Calculated properties

## GaCuNb (space group I4/mmm)
r2SCAN results
permittivity at 633 nm (ε1): 5.3
permittivity at 633 nm (ε2): 21